According to HISS, V_C near the interface of 4H-SiC with SiO2 on both polar c-plane faces (1.3 Å from the SiO2/4H-SiC(0001) interface (Si face, interface 1), on the SiC side, site bonded to 4 Si) (remark: one site in one model; the defect moves or rebonds away from this site; includes a wider rearrangement of the stack; the same calculation in HSE06 missed its lab check) has an ε(+1/0) − E_VBM, 4H-SiC of 1.92 eV.